We ran r²SCAN with half a core hole on an O atom (neighbours Ga at 1.79 Å (which has 4 O), Zn at 1.91 Å (4 O), Zn at 1.93 Å (4 O)) in InGaZnO4 with an amorphous structure (defect-free, quenched sample 5, 1 eV broadening, energy scale calibrated to ZnO's measured peak) (remark: not checked against measurements; a learned potential made the glass) and found that its X-ray absorption cross section at the single peak of the oxygen K edge is 1.26 Mb.
When Ag on Si's site in α-quartz SiO2 (space group P3221) is calculated with r²SCAN with HSE06 band edges (remark: less sure for a partly filled d or f shell; an unsure finite-size correction; the host's gap may be too narrow), the charge-state transition level (2-/-) referenced to the VBM is 4.69 eV, the charge-state transition level (2-/-) under the CBM is 3.10 eV, the charge-state transition level (3-/2-) referenced to the VBM is 6.66 eV and the charge-state transition level (3-/2-) under the CBM is 1.13 eV.